Calculated properties

Q: What does r2SCAN+rVV10//rev-vdW-DF2 give for the reaction of adsorbed cyclo[CCCH2CH2CCCH2CH2] with adsorbed O to adsorbed cyclo[CCCH2CH2CCCH2CH] and OH on Ir(100) (remark: the same calculation in rev-vdW-DF2 missed its lab check)?
A: The activation barrier from the separately adsorbed reactants is 1.10 eV.